Simulation summary

| Crystal | Space group | Method | Absorption threshold for vertical transitions at α = 1 μm⁻¹ [eV] | Calculated absorption onset relative to the band gap [eV] | Absorption threshold for vertical transitions at α = 10 μm⁻¹ [eV] | Coefficient of direct absorption for 589 nm light [per μm] | Limiting efficiency of a 0.5-micrometre-thick solar cell based on the direct absorption spectrum [%] |
|---|---|---|---|---|---|---|---|
| B6 Ba2 Mn1 O12 | R$\bar{3}$, #148 | r²SCAN+U shifted to the HSE06 gap | 5.91 | 0.79 | 7.63 | 0.00 | 0.0 |
| PbYF5 | C2/c | r²SCAN shifted to the HSE06 gap + spin-orbit coupling | 6.26 | 0.21 | 6.34 | 0.00 | 0.0 |